Computed values

the cleavage of the Sc–O bond by aqueous OH⁻ in the ScCl2(H2O)-OSc(OH)2(H2O) cluster model of Sc2O3 (hydrolytic pathway, 1 M etchant, 3 added explicit waters) was studied in LC-ωPBE-D3(BJ)/SMD//B3LYP-D4 (remark: this method missed its lab check; includes the metal's uptake of water; the metal may hold too few waters; forms with a further bridge, which can be much lower, were left out), where its reactant-complex free energy at 25 °C, referenced to the free reactants equals -122.6 kJ/mol, its free energy change from the separate reactants to the Sc-O bond-breaking transition state at 25 °C equals -72.5 kJ/mol and its relative Gibbs energy of the post-reaction complex (25 °C, separated reactants as zero) equals -88.8 kJ/mol. Within LC-ωPBE-D3(BJ)/SMD//B3LYP-D4, the aqueous cleavage of the Ge-Si bond of Ge(OH)2-Si on an edge of a ten-atom cage cut from silicon and capped with H, as on a (100) face, with Si elsewhere (a cluster model of SiGe) by F⁻ (3 added explicit waters, c(etchant) = 1 mol/L, along the associative path) (remark: this method missed its lab check) is found to have a reactant-complex free energy at 25 °C, referenced to the free reactants of 23.4 kJ/mol, a ΔG of TS1 for Ge-F bond formation at 25 °C with respect to the separate reactants of 54.3 kJ/mol, a Gibbs free energy of the first intermediate (adduct) relative to the separated reactants at 25 °C of 40.9 kJ/mol, a Gibbs free energy of the second intermediate (bond cleaved, new group on the central atom) relative to the separated reactants at 25 °C of 120.0 kJ/mol, a TS3 free energy referenced to the free reactants (H transfer, 25 °C) of 136.7 kJ/mol and a relative Gibbs energy of the post-reaction complex (25 °C, separated reactants as zero) of 59.5 kJ/mol. Within r²SCAN-D4/SMD//B3LYP-D4, the aqueous oxidation of the Ge-H bond of Ge(GeH3)3-H (a cluster model of germanium) by H2O2 with NH3 (3 further explicit waters, etchant at 1 mol/L, its parts already together, one-step oxidation) (remark: this method missed its lab check) is found to have a reactant-complex free energy at 25 °C, referenced to the free reactants of 24.9 kJ/mol, a Gibbs energy of the transition state relative to the separated reactants (Ge-O forms, H-O forms, Ge-H breaks, O-O breaks and H transfer, 25 °C) of 86.4 kJ/mol and a relative Gibbs energy of the post-reaction complex (25 °C, separated reactants as zero) of -326.1 kJ/mol. the aqueous cleavage of the Ge-O bond of Ge(OH)3-OSiH3 (a cluster model of SiGe's oxide) by HF2⁻ (6 further explicit waters, etchant at 1 mol/L, associative path) was studied in ωB97M-V/SMD//B3LYP-D4 (remark: this method missed its lab check), where its reactant-complex free energy at 25 °C, referenced to the free reactants equals 19.5 kJ/mol, its ΔG of TS1 for Ge-F bond formation at 25 °C with respect to the separate reactants equals 31.6 kJ/mol, its Gibbs free energy change for forming the intermediate adduct from the separated reactants at 25 °C equals 17.5 kJ/mol, its Gibbs free energy ΔG at 25 °C of the second transition state, in which the Ge–O bond breaks and H is transferred, referenced to infinitely separated reactants equals 39.2 kJ/mol and its relative Gibbs energy of the post-reaction complex (25 °C, separated reactants as zero) equals -2.6 kJ/mol. Within PBE0-D3(BJ)/SMD//B3LYP-D4, Si-Si cleavage by HF2⁻(aq) in SiGe modeled as the SiF3-Si(SiH3)(GeH3)2 cluster (3 added explicit waters, c(etchant) = 1 mol/L, along the associative path) (remark: this method missed its lab check) is found to have a reactant-complex free energy at 25 °C, referenced to the free reactants of 28.9 kJ/mol, a ΔG of TS1 for Si-F bond formation at 25 °C with respect to the separate reactants of 30.4 kJ/mol, a Gibbs free energy of the first intermediate (adduct) relative to the separated reactants at 25 °C of -8.1 kJ/mol, a ΔG(TS2, Si–F formation + H transfer) vs. separated reactants at 25 °C of 17.7 kJ/mol, a ΔG(separated reactants → adduct Int2) at 25 °C of 0.9 kJ/mol and a ΔG(INT3) vs. separated reactants (bond broken, new group on the center, 25 °C) of 2.5 kJ/mol. Within ωB97M-V/C-PCM//B3LYP-D4, the aqueous cleavage of the Si-O bond of SiH(SiH3)2-OH (a cluster model of silicon) by OH⁻ (3 added explicit waters, c(etchant) = 1 mol/L, along the associative path) (remark: this method missed its lab check) is found to have a reactant-complex free energy at 25 °C, referenced to the free reactants of -18.0 kJ/mol, a ΔG of TS1 for Si-O bond formation at 25 °C with respect to the separate reactants of 31.3 kJ/mol, a Gibbs free energy change for forming the intermediate adduct from the separated reactants at 25 °C of 7.2 kJ/mol, a Gibbs free energy ΔG at 25 °C of the second transition state, in which the Si–O bond breaks and H is transferred, referenced to infinitely separated reactants of 32.3 kJ/mol and a relative Gibbs energy of the post-reaction complex (25 °C, separated reactants as zero) of -18.0 kJ/mol. Within PBE0-D3(BJ)/SMD//B3LYP-D4, Ge-H bond oxidation by H2O2 with HF in aqueous solution, GeH(SiH3)2-H cluster model of SiGe (3 additional explicit water molecules, 1 M preassociated etchant, single-step oxidation) (remark: this method missed its lab check) is found to have a reactant-complex free energy at 25 °C, referenced to the free reactants of 25.3 kJ/mol, a Gibbs energy of the transition state relative to the separated reactants (Ge-O forms, H-O forms, Ge-H breaks, O-O breaks and H transfer, 25 °C) of 116.9 kJ/mol and a relative Gibbs energy of the post-reaction complex (25 °C, separated reactants as zero) of -338.5 kJ/mol. the aqueous cleavage of the Si-O bond of SiF3-OAl(OH)3⁻ (a cluster model of a silicate of Al) by water (helped by H3PO4) (3 added explicit waters, c(etchant) = 1 mol/L, along the associative path) was studied in ωB97M-V/SMD//B3LYP-D4 (remark: this method missed its lab check; includes the metal's uptake of water; the metal may hold too few waters; forms with a further bridge, which can be much lower, were left out), where its reactant-complex free energy at 25 °C, referenced to the free reactants equals -0.7 kJ/mol, its Gibbs energy of activation for TS1 measured from the separated reactants (Si-O formation and H transfer, 25 °C) equals 24.1 kJ/mol, its Gibbs free energy of the first intermediate (adduct) relative to the separated reactants at 25 °C equals -4.7 kJ/mol, its Gibbs free energy change from the isolated reactants to the second transition state (involving 2 H transfers) at 25 °C equals 4.9 kJ/mol, its ΔG(separated reactants → adduct Int2) at 25 °C equals -1.6 kJ/mol and its Gibbs free energy of TS3 (Si-O bond formation) relative to the separated reactants at 25 °C equals 25.2 kJ/mol. In–As bond cleavage in In(OH)2(H2O)-AsH2 (a cluster model of InAs) by HF in aqueous solution (extra explicit waters: 6, etchant: 1 M, path: new group binds to the metal first) was studied in r²SCAN-D4/SMD//B3LYP-D4 (remark: this method missed its lab check; includes the metal's uptake of water; the metal may hold too few waters), where its reactant-complex free energy at 25 °C, referenced to the free reactants equals -47.0 kJ/mol, its G(TS1) − G(separated reactants) for H transfer at 25 °C equals 38.0 kJ/mol, its free energy of the first intermediate with respect to the isolated reactants, bond intact and no new non-aqua group on the metal, 25 °C equals 5.0 kJ/mol, its G(TS2) − ΣG(isolated reactants) for the In–F bond-forming step at 25 °C equals 24.5 kJ/mol, its second-intermediate free energy referenced to the free reactants (bond not yet broken, entering group other than water bonded to the metal, 25 °C) equals -10.4 kJ/mol and its G(TS3, In-As breaking) − ΣG(isolated reactants) at 25 °C equals 5.7 kJ/mol. Within ωB97M-V/SMD//B3LYP-D4, the NH3-assisted hydrolysis of the Si-O bond of Si(OH)3-OH in aqueous solution (3 added explicit waters, c(etchant) = 1 mol/L, along the associative path) (remark: this method missed its lab check) is found to have a reactant-complex free energy at 25 °C, referenced to the free reactants of 22.6 kJ/mol, a ΔG of TS1 for Si-O bond formation at 25 °C with respect to the separate reactants of 58.3 kJ/mol, a Gibbs free energy of the first intermediate (adduct) relative to the separated reactants at 25 °C of 54.4 kJ/mol, a ΔG(separated reactants → adduct Int2) at 25 °C of 44.4 kJ/mol, a Gibbs energy of the third reaction intermediate (adduct) minus the summed Gibbs energies of the individual reactants at 25 °C of 54.8 kJ/mol and a free energy of the Si–O bond-breaking transition state TS4 relative to the isolated reactants at 25 °C of 59.6 kJ/mol. the cleavage of the Si–H bond in the silicon cluster model SiH(SiH3)F–H by HF in aqueous solution (3 added explicit waters, c(etchant) = 1 mol/L, along the associative path) was studied in ωB97M-V/C-PCM//B3LYP-D4 (remark: this method missed its lab check), where its reactant-complex free energy at 25 °C, referenced to the free reactants equals 27.7 kJ/mol, its Gibbs free energy change for forming the intermediate adduct from the separated reactants at 25 °C equals 45.9 kJ/mol, its G_rel of the second TS (Si–H bond rupture with H transfer, 25 °C, zero at the isolated reactants) equals 65.7 kJ/mol and its relative Gibbs energy of the post-reaction complex (25 °C, separated reactants as zero) equals -68.5 kJ/mol. Within ωB97M-V/C-PCM//B3LYP-D4, the aqueous cleavage of the Si-N bond of Si(OSiH3)3-NHSiH3 (a cluster model of silicon oxynitride) by HF with HCl (3 further explicit waters, etchant at 1 mol/L, its parts already together, associative path) (remark: this method missed its lab check) is found to have a reactant-complex free energy at 25 °C, referenced to the free reactants of 17.3 kJ/mol, a Gibbs activation energy ΔG‡ of TS1 measured from the separate reactants (2 H transfers with formation of the Si-F bond, 25 °C) of 32.4 kJ/mol, a Gibbs free energy change for forming the intermediate adduct from the separated reactants at 25 °C of -1.4 kJ/mol, a free energy of the second transition state (Si–N bond breaking) relative to the isolated reactants at 25 °C of 13.4 kJ/mol and a relative Gibbs energy of the post-reaction complex (25 °C, separated reactants as zero) of -58.1 kJ/mol. the oxidation of the Ge-Ge bond in the GeH(OH)2-GeH3 cluster (a model for germanium) by H2O2 in the presence of NH3 in aqueous medium (multi-step oxidation pathway, 3 extra explicit waters, 1 mol L⁻¹ pre-associated etchant) was studied in ωB97M-V/C-PCM//B3LYP-D4 (remark: this method missed its lab check), where its reactant-complex free energy at 25 °C, referenced to the free reactants equals 24.4 kJ/mol, its Gibbs free energy change for forming the intermediate adduct from the separated reactants at 25 °C equals 41.7 kJ/mol, its TS2 free energy relative to the sum of the isolated reactants (Ge-O forms as Ge-Ge and O-O break with H transfer, T = 25 °C) equals 100.6 kJ/mol and its relative Gibbs energy of the post-reaction complex (25 °C, separated reactants as zero) equals -348.6 kJ/mol. Si–O bond cleavage in Si(OH)2F-OSi(OH)3 (a cluster model of SiO2) by HF in aqueous solution (no further explicit waters, etchant at 1 mol/L, associative path) was studied in r²SCAN-D4/SMD//B3LYP-D4 (remark: this method missed its lab check), where its reactant-complex free energy at 25 °C, referenced to the free reactants equals -2.9 kJ/mol, its Gibbs energy of activation for TS1 measured from the separated reactants (Si-F formation and H transfer, 25 °C) equals 82.7 kJ/mol, its Gibbs free energy change for forming the intermediate adduct from the separated reactants at 25 °C equals -4.2 kJ/mol, its Gibbs free energy ΔG at 25 °C of the second transition state, in which the Si–O bond breaks and H is transferred, referenced to infinitely separated reactants equals 83.1 kJ/mol and its relative Gibbs energy of the post-reaction complex (25 °C, separated reactants as zero) equals -14.9 kJ/mol. the aqueous cleavage of the Sc-N bond of ScF2(H2O)-NHSc(OH)2(H2O) (a cluster model of ScN) by HF (3 further explicit waters, etchant at 1 mol/L, a path on which the metal first binds the new group) was studied in PBE0-D3(BJ)/SMD//B3LYP-D4 (remark: this method missed its lab check; includes the metal's uptake of water; the metal may hold too few waters; forms with a further bridge, which can be much lower, were left out), where its reactant-complex free energy at 25 °C, referenced to the free reactants equals -79.0 kJ/mol, its ΔG of TS1 for Sc-F bond formation at 25 °C with respect to the separate reactants equals -55.1 kJ/mol, its ΔG of the intermediate vs. separated reactants (bond intact, new ligand other than H2O on the metal, 25 °C) equals -103.6 kJ/mol, its Gibbs free energy ΔG at 25 °C of the second transition state, in which the Sc–N bond breaks and H is transferred, referenced to infinitely separated reactants equals -59.7 kJ/mol and its relative Gibbs energy of the post-reaction complex (25 °C, separated reactants as zero) equals -166.0 kJ/mol. Within LC-ωPBE-D3(BJ)/SMD//B3LYP-D4, the aqueous-phase hydrolysis of the Si-O linkage by H3O⁺ in the Si(OH)F2-OSiH3 cluster representing SiO2 (+1 explicit H2O, [etchant] = 1 M, associative route) (remark: this method missed its lab check; with so few waters the separated reactants lie too high, so the etchant seems too reactive) is found to have a reactant-complex free energy at 25 °C, referenced to the free reactants of 29.9 kJ/mol, a ΔG of TS1 for Si-O bond formation at 25 °C with respect to the separate reactants of 65.1 kJ/mol, a Gibbs free energy of the first intermediate (adduct) relative to the separated reactants at 25 °C of 60.2 kJ/mol, a relative Gibbs energy of TS2 (hydrogen transfer, 25 °C, separated reactants as zero) of 103.4 kJ/mol, a ΔG(separated reactants → adduct Int2) at 25 °C of 84.0 kJ/mol and a Gibbs free energy of TS3 (Si-O bond cleavage and H transfer) relative to the separated reactants at 25 °C of 84.4 kJ/mol. Si-H scission in the SiGe cluster model SiH2(GeH3)-H by H2O, assisted by H3PO4, in water (extra explicit H2O: 3, etchant: 1 mol/L, pathway: direct, no adduct) was studied in PBE0-D3(BJ)/SMD//B3LYP-D4 (remark: this method missed its lab check), where its reactant-complex free energy at 25 °C, referenced to the free reactants equals 23.9 kJ/mol, its Gibbs free energy of activation for Si–O bond formation, Si–H bond cleavage and 4 H transfers at 25 °C relative to the separated reactants equals 126.6 kJ/mol and its relative Gibbs energy of the post-reaction complex (25 °C, separated reactants as zero) equals -18.6 kJ/mol. Within r²SCAN-D4/SMD//B3LYP-D4, oxidation in aqueous solution of the Si-Si bond in SiF2-Si on an edge of a ten-silicon-atom cage capped with H, mimicking a (100) face, by H2O2 together with NH3 (multi-step oxidation pathway, 3 extra explicit waters, 1 mol L⁻¹ pre-associated etchant) (remark: this method missed its lab check) is found to have a reactant-complex free energy at 25 °C, referenced to the free reactants of 32.2 kJ/mol, a Gibbs activation energy ΔG‡ of TS1 measured from the separate reactants (2 H transfers with formation of the Si-O bond, 25 °C) of 20.1 kJ/mol, a Gibbs free energy change for forming the intermediate adduct from the separated reactants at 25 °C of -13.9 kJ/mol, a relative free energy ΔG of transition state 2 (Si–O formation with rupture of Si–Si and O–O) at 25 °C with the separated reactants taken as zero of -24.0 kJ/mol and a relative Gibbs energy of the post-reaction complex (25 °C, separated reactants as zero) of -527.4 kJ/mol. the aqueous cleavage of the Si-N bond of Si(OH)3-NH2 (a cluster model of silicon nitride) by HF2⁻ (1 further explicit water, etchant at 1 mol/L, associative path) was studied in DLPNO-CCSD(T)/CBS//B3LYP-D4 plus ωB97M-V/SMD solvation (remark: this method missed its lab check; with so few waters the separated reactants lie too high, so the etchant seems too reactive), where its reactant-complex free energy at 25 °C, referenced to the free reactants equals 8.9 kJ/mol, its Gibbs energy of activation for TS1 measured from the separated reactants (Si-F formation and H transfer, 25 °C) equals 49.8 kJ/mol, its Gibbs free energy of the first intermediate (adduct) relative to the separated reactants at 25 °C equals 24.1 kJ/mol, its Gibbs free energy change from the isolated reactants to the second transition state (involving 2 H transfers) at 25 °C equals 46.5 kJ/mol, its ΔG(separated reactants → adduct Int2) at 25 °C equals -18.9 kJ/mol and its G(TS3, Si-N breaking) − ΣG(isolated reactants) at 25 °C equals -7.0 kJ/mol. Within ωB97M-V/SMD//B3LYP-D4, F⁻-induced cleavage of the Si-C bond of SiF3-CH2NH2 in water (cluster model of an as-deposited or plasma-treated low-k film) (3 added explicit waters, c(etchant) = 1 mol/L, along the associative path) (remark: this method missed its lab check) is found to have a reactant-complex free energy at 25 °C, referenced to the free reactants of 35.8 kJ/mol, a Gibbs free energy of the first intermediate (adduct) relative to the separated reactants at 25 °C of -43.3 kJ/mol, a G(TS2) − ΣG(isolated reactants) for the Si–F bond-forming step at 25 °C of -15.9 kJ/mol, a ΔG(separated reactants → adduct Int2) at 25 °C of -41.0 kJ/mol, a Gibbs energy of the third transition state relative to the separated reactants (Si-C breaks and 3 H transfers, 25 °C) of 69.3 kJ/mol and a relative Gibbs energy of the post-reaction complex (25 °C, separated reactants as zero) of -130.2 kJ/mol. Within r²SCAN-D4/SMD//B3LYP-D4, the cleavage of the Si–N bond in the silicon nitride model cluster Si(NHSiH3)(NH2)2-NHSiH3 by aqueous OH⁻ in the presence of N(CH3)4⁺ (3 additional explicit water molecules, 1 M preassociated etchant, associative pathway) (remark: this method missed its lab check) is found to have a reactant-complex free energy at 25 °C, referenced to the free reactants of 20.5 kJ/mol, a ΔG of TS1 for Si-O bond formation at 25 °C with respect to the separate reactants of 49.5 kJ/mol, a Gibbs free energy of the first intermediate (adduct) relative to the separated reactants at 25 °C of 24.5 kJ/mol, a relative Gibbs energy of TS2 (hydrogen transfer, 25 °C, separated reactants as zero) of 46.2 kJ/mol, a ΔG(separated reactants → adduct Int2) at 25 °C of 49.0 kJ/mol and a Gibbs energy of the third reaction intermediate (adduct) minus the summed Gibbs energies of the individual reactants at 25 °C of 45.5 kJ/mol. Within PBE0-D3(BJ)/SMD//B3LYP-D4, aqueous-phase Hf–O bond scission in the cluster model Hf(OH)3–OZr(OH)3 of doped or mixed HfO2 by a HF + H3O⁺ etchant (pathway with the new ligand coordinating to the metal first, 3 additional explicit waters, preformed etchant complex at 1 mol/L) (remark: this method missed its lab check; includes the metal's uptake of water; the metal may hold too few waters; forms with a further bridge, which can be much lower, were left out) is found to have a reactant-complex free energy at 25 °C, referenced to the free reactants of -124.1 kJ/mol and a Gibbs free energy change from the isolated reactants to the second transition state (involving 2 H transfers) at 25 °C of -118.7 kJ/mol. Within ωB97M-V/C-PCM//B3LYP-D4, the aqueous cleavage of the Si-O bond of Si(OH)3-OSiH3 (a cluster model of SiO2) by H3PO4 (3 further explicit waters, etchant at 1 mol/L, associative path) (remark: this method missed its lab check) is found to have a reactant-complex free energy at 25 °C, referenced to the free reactants of 6.3 kJ/mol. the aqueous-phase attack of the HF2⁻ ion that cleaves the Si–N bond of Si(OH)3-NHSiH3 (a cluster representing silicon nitride) (+1 explicit H2O, [etchant] = 1 M, associative route) was studied in r²SCAN-D4/SMD//B3LYP-D4 (remark: this method missed its lab check; with so few waters the separated reactants lie too high, so the etchant seems too reactive), where its reactant-complex free energy at 25 °C, referenced to the free reactants equals -1.6 kJ/mol, its ΔG of TS1 for Si-F bond formation at 25 °C with respect to the separate reactants equals 35.5 kJ/mol, its Gibbs free energy of the first intermediate (adduct) relative to the separated reactants at 25 °C equals 14.6 kJ/mol, its Gibbs free energy change from the isolated reactants to the second transition state (involving 2 H transfers) at 25 °C equals 44.9 kJ/mol, its ΔG(separated reactants → adduct Int2) at 25 °C equals 2.6 kJ/mol and its G(TS3, Si-N breaking) − ΣG(isolated reactants) at 25 °C equals 5.6 kJ/mol.